Computed values

Within TASK, a near-interface O vacancy complexed with 2 H atoms at a-HfO$_{2}$/monolayer MoS$_{2}$ (1.1 Å into the amorphous HfO2 from interface 1) (remark: one site in one model; shallow levels aren't counted; the passivant doesn't stay bonded at the defect; the defect moves or rebonds away from this site) is found to have a lowest-energy charge state throughout the monolayer MoS$_{2}$ gap of 4 e.